Calculated properties

tetragonal ZnIn2Se4 (zinc indium selenide) [P-42m], -1% (001) biaxial strain | DFT (PBEsol) | strain energy: 0.850 meV/atom | mean in-plane stress σ∥ (positive = tensile): -0.522 GPa